Crystal	Symmetry	Functional	Remark	Result
CuIn	P6/mmm, No. 191	r2SCAN	-	ε2 at 0.5 eV excluding the intraband (Drude) term 45; ε2 at 0.75 eV excluding the intraband (Drude) term 35; ε2 at 1 eV excluding the intraband (Drude) term 57; ε2 at 1.25 eV excluding the intraband (Drude) term 36; ε2 at 1.5 eV excluding the intraband (Drude) term 29; ε2 at 2 eV excluding the intraband (Drude) term 23
Pd3Ag5Au2	P-1, No. 2	r2SCAN	-	average atomic basin volume of palladium from Bader analysis 16.4 Å3; average atomic basin volume of silver from Bader analysis 15.8 Å3; average atomic basin volume of gold from Bader analysis 18.5 Å3
Mn6Ga2N	P4/mmm, No. 123	r2SCAN	-	magnitude of the N quadrupole coupling constant 0.172 MHz; highest NQR transition frequency for N 0.129 MHz
Y3IrAu2Zn3	P-62m	r2SCAN	metallic, and in good metals electrons carry most of the heat	B/G 3.48; compressional wave velocity 3.74 km/s; transverse sound velocity 1.71 km/s; average acoustic velocity 1.92 km/s; θD 210 K; minimum lattice thermal conductivity 0.54 W/mK
W2(HPO4)3(PO4)	P1, No. 1	r2SCAN+U	-	CBM effective mass 2.90 mₑ
Ti7P4	C2/m, No. 12	r2SCAN	-	C44 117 GPa; C55 93.1 GPa; C66 111 GPa; C15 -8.5 GPa; C25 9.4 GPa; C35 13.9 GPa
AgGaAl4	P2/c, No. 13	r2SCAN	-	resistivity × MFP, worst axis 10.9 ×10⁻¹⁶ Ω m²
C22H29BO4	P1, No. 1	r2SCAN+rVV10	-	mh* along a 2.8 mₑ